Calculations on a selenium substitutional on sulfur (SeS) (site 3 of 4) in HgCd5S4Te2 (P1) (on 1 of 16 sublattice sites) with HSE06 yield a theoretical widest band gap in the vicinity of the Fermi level of 0.864 eV and a theoretical electronic gap between occupied and empty levels of 0.864 eV.

Calculations on neutral lithium at an interstitial site (Li_{i}) in PbAgCsF6 (P312) (27 atoms/cell) with PBEsol yield a largest local magnetic moment (spin contribution) of 0.165 μB.

With PBEsol, we obtain for Pb2MgS2Se (P3m1) a V/N of 23.9 Å3/atom.

Calculations on a neutral silicon vacancy (VSi) (site 4 of 4) in Ni3RuTi4Si4 (Pm) (24 atoms/cell) with r²SCAN+SOC yield a density of states N(E) averaged over approximately E_F ± 0.4 eV of 0.713 states/eV per atom.

With MACE-MPA-0 (machine-learned potential), we obtain for a neutral zirconium-on-platinum antisite defect (ZrPt) in InPdPtZr (F-43m) (32-atom cell, μ_i = μ_i(pure element)) (remark: doubtful) a formation energy of 1.97 eV.

With r²SCAN, we obtain for Cd substituting for In in TlSe-type KInS2 (I4/mcm) (1 in 8) a lattice parameter along the a axis of 7.773 Å, a cell length c of 6.769 Å, an average distance from the dopant site to its 4 nearest neighbors of 2.565 Å and a change in cell volume per atom of -0.227 %.

Calculations on NbTe4 (C2/c) with PBEsol yield a lattice parameter along the a axis of 9.181 Å, a length of lattice vector b of 9.201 Å and a cell length c of 6.781 Å.

Calculations on MgGeAs2 (I-42d) with TASK yield a theoretical widest band gap in the vicinity of the Fermi level of 1.915 eV and a theoretical electronic gap between occupied and empty levels of 1.915 eV.

With r²SCAN, we obtain for NiCoFe3 (R3m) (remark: not the ground state) a net magnetization of 2.10 Bohr magnetons per atom.

Calculations on Al3Ga5N4P4 (R3m) with r²SCAN yield a lattice parameter along the a axis of 3.509 Å and a cell length c of 69.54 Å.

Calculations on a potassium substitutional on barium (KBa) (site 3 of 3) in SnPd2Ba5 (Fmmm) (on 1 of 20 sublattice sites) with r²SCAN (remark: doubtful) yield a substitution energy E_sub of 0.37 eV.

Calculations on a vanadium substitutional on titanium in a sheet of Ti2HfTe6 (on 1 of 8 sublattice sites) with PBEsol (remark: doubtful: the moment doesn't fit the electron count, so bands are partly filled on this k-mesh) yield a net spin magnetization integrated over the cell of 1.991 μB and a largest local magnetic moment (spin contribution) of 1.627 μB.

Calculations on Cu2TiGe (P4/mmm) with HISS yield a density of states N(E) averaged over approximately E_F ± 0.4 eV of 0.335 states/eV per atom.

Calculations on the (110) surface of La2O (P4/mmm) (7.7 Å film) with HISS yield a theoretical band-gap energy of 0.00 eV.

Calculations on a (100) film of Ti2Nb3Ru5 (about 13 Å thick ({211} on the underlying cubic axes), with Al for the outermost Ru) with HSE06 yield a density of states N(E) averaged over approximately E_F ± 0.2 eV of 0.403 states/eV per atom.

Calculations on a lead substitutional on arsenic (PbAs) (4-fold site) in CdAs4 (P2_1/c) (on 1 of 24 sublattice sites) with PBEsol yield a substitution energy E_sub of 0.56 eV.

Calculations on a neutral S interstitial in Sc6Se5S (C2/m) (36-atom cell, from the pure elements) with HSE06 (remark: doubtful: it includes the strain energy of another functional's geometry) yield a formation energy of 1.93 eV.

With HSE06, we obtain for a (100)-oriented Ga2Zn5La surface (Immm) (10.1-Å-thick slab) (remark: doubtful) a density of states N(E) averaged over approximately E_F ± 0.2 eV of 0.327 states/eV per atom.

Calculations on a hafnium substitutional on scandium (HfSc) in BiScMg2O6 (R3) (on 1 of 7 sublattice sites) with HSE06 yield a theoretical widest band gap in the vicinity of the Fermi level of 3.269 eV and a theoretical electronic gap between occupied and empty levels of 0.000 eV.

With r²SCAN, we obtain for a (100)-oriented AlGa3Ca surface (I4mm) (10.8-Å-thick slab) a density of states N(E) averaged over approximately E_F ± 0.2 eV of 0.320 states/eV per atom.

Calculations on a (001)-oriented Co2Sc5 surface (C2/c) (15.8-Å-thick slab) with r²SCAN yield a theoretical band-gap energy of 0.00 eV.

Calculations on a bismuth substitutional on antimony (BiSb) (site 6 of 6) in Sb6Se2Te7 (P1) (on 1 of 12 sublattice sites) with rVV10 yield a theoretical electronic gap between occupied and empty levels of 0.111 eV.

With vdW-DF2, we obtain for Pd4Mo4V3Ti (I4mm) a density of states N(E) averaged over approximately E_F ± 0.4 eV of 0.896 states/eV per atom.

Calculations on Sr4HfTi3O11 (Pm) with r²SCAN yield a net magnetization of 0.10 Bohr magnetons per atom.